Simulation summary

Si vacancy with added 2 H near the interface of pseudomorphic Si0.75Ge0.25 on Si(001), 3.4 Å from interface 1 on the Si₀.₇₅Ge₀.₂₅ side by r2SCAN meta-GGA (remark: one site in one model; shallow levels aren't counted) -> stable charge state at the VBM of Si₀.₇₅Ge₀.₂₅ 0.00 e, stable charge state at the CBM of Si₀.₇₅Ge₀.₂₅ -1 e
a Ge vacancy near the interface of HfO2/SiO2 on Si0.75Ge0.25(001) strained to Si, 4.5 Å into the Si0.75Ge0.25 from interface 4, the lower (001) face of Si0.75Ge0.25 against SiO2, at a site bonded to 1 Ge + 3 Si by TASK (remark: one site in one model; shallow levels aren't counted; a nearby site is lower; a lower state of another sort isn't counted) -> stable charge state at the VBM of Si₀.₇₅Ge₀.₂₅ 0.00 e, stable charge state at the CBM of Si₀.₇₅Ge₀.₂₅ -2 e
H at an O vacancy near the interface of SiO₂ with Si-strained Si₀.₇₅Ge₀.₂₅(001), 0.3 Å from interface 1 on the Si₀.₇₅Ge₀.₂₅ side by HSE06 hybrid DFT (remark: one site in one model; shallow levels aren't counted) -> stable charge state at the VBM of Si₀.₇₅Ge₀.₂₅ 1 e, stable charge state at the CBM of Si₀.₇₅Ge₀.₂₅ -1 e